1. W2C in P-31m, Co on W's site, rich limits set by the pure elements or spontaneous vacancies, ignoring other compounds: optB86b-vdW on r2SCAN geometries (remark: not checked against measurements) defect formation energy of dissolved Co, W-rich chemical potentials, bulk Co reference 0.68 eV, defect formation energy of dissolved Co, C-rich chemical potentials, bulk Co reference 0.61 eV
2. tetragonal TiAl in No. 123, O at a vacancy trap on the Ti sublattice, O neighbouring 2 Al and 3 Ti, vacancy creation included, O from H$_{2}$O precursor giving off H$_{2}$, Ti removed to its elemental phase: PBEsol on rescaled r2SCAN geometries (remark: not checked against measurements; run without spin, though r2SCAN would give the crystal moments) solution energy E$_{sol}$ excluding zero-point energy 0.44 eV, solution energy including r2SCAN zero-point energy 0.21 eV
3. cubic HfN in No. 225, interstitial O atom ($\mathrm{O_{i}}$), O incorporated from H$_{2}$O with loss of H$_{2}$, at its preferred site coordinated to 4 Hf and 4 N: RPBE on rescaled r2SCAN geometries (remark: not checked against measurements) solution energy E$_{sol}$ excluding zero-point energy 2.15 eV, solution energy including r2SCAN zero-point energy 1.99 eV
4. SiCO glass without hydrogen (carbon content 9 at.%, represented by Si$_{42}$C$_{10}$O$_{64}$), one He atom, guest in the most stable position of one cell, its centre 3.03 Å from the nearest atom of the empty glass, nearest guest–host pair He–O at 3.03 Å: rev-vdW-DF2 on r2SCAN+rVV10 geometries (remark: not checked against measurements; the glass is a bond-switching model) solution energy (relative to the free gas, negative if bound) -0.05 eV
5. phosphosilicate glass with one P to eight Si (modelled as Si32P4O74), one HCl molecule, at one cell's lowest site, centred 2.96 Å from the nearest atom of the undisturbed glass, closest contact H to O 1.76 Å: PBE0-D3(BJ) on r2SCAN+rVV10 geometries (remark: not checked against measurements; the glass is a bond-switching model; for the intact gas, which may also react with the glass) solution energy (relative to the free gas, negative if bound) -0.47 eV
6. Mo3Al in Pm-3n, O trapped at a vacancy of Mo, O next to 1 Al and 3 Mo, including the vacancy's formation, O taken from O2 gas, removed Mo referred to the pure element: RPBE on rescaled r2SCAN geometries (remark: not checked against measurements) solution energy E$_{sol}$ excluding zero-point energy 1.37 eV, solution energy including r2SCAN zero-point energy 1.39 eV
7. hexagonal Ti$_{2}$AlC in No. 194, B at a vacancy trap on the Al sublattice, B coordination: 4 Al + 4 Ti, vacancy E$_{f}$ included, reference states: α-B (rhombohedral) and pure Al: r²SCAN (remark: not checked against measurements) solution energy E$_{sol}$ excluding zero-point energy 2.41 eV
8. MgSiO$_{3}$ in the amorphous state, one H2 molecule, guest in the most stable position of one cell, its centre 2.13 Å from the nearest atom of the empty glass, nearest guest–host pair H–Mg at 2.09 Å: r2SCAN on r2SCAN+rVV10 geometries (remark: not checked against measurements; a learned potential made the glass) solution energy (relative to the free gas, negative if bound) 0.02 eV
9. Si$_{2}$N$_{2}$O in the amorphous state, one He atom, guest in the most stable position of one cell, its centre 2.48 Å from the nearest atom of the empty glass, nearest guest–host pair He–O at 2.50 Å: rev-vdW-DF2 on r2SCAN+rVV10 geometries (remark: not checked against measurements; a learned potential made the glass) solution energy (relative to the free gas, negative if bound) 0.11 eV
10. GeS$_{2}$ in the amorphous state, one H2 molecule, guest in the most stable position of one cell, its centre 3.38 Å from the nearest atom of the empty glass, nearest guest–host pair H–S at 3.24 Å: r2SCAN on r2SCAN+rVV10 geometries (remark: not checked against measurements; a learned potential made the glass) solution energy (relative to the free gas, negative if bound) -0.04 eV
11. tetragonal Ta$_{4}$N$_{3}$ in No. 139, substitutional Ru impurity at the N site (RuN), ordered alloy, most stable of the symmetry-inequivalent sites: optB86b-vdW on r2SCAN geometries (remark: not checked against measurements) defect formation energy of dissolved Ru, chemical potentials set by bulk Ru and N$_{2}$ 7.80 eV
12. single Zn impurity in carbon-doped silicon oxide (SiCOH) with 25% CH$_{2}$ bridging, q = 0, average of the lowest-energy sites of the cells: DD-PBE0 on r2SCAN geometries (remark: not checked against measurements; the glass is a bond-switching model) incorporation energy relative to an isolated Zn atom 0.05 eV